DFT results

We ran r²SCAN ΔSCF on Sc incorporated on the B sublattice in zinc-blende boron nitride (charge 0, atom: B with 4 N at 1.53 to 1.57 Å, 5.1 Å from the defect) (remark: such values missed their lab check, which had only other elements) and found that its B 1s XPS chemical shift relative to the defect-free host is -0.11 eV, its initial-state term of ΔE$_B$(B 1s) (defective minus perfect crystal) is -0.12 eV and its final-state contribution to the B 1s core-level shift relative to the perfect crystal is 0.01 eV.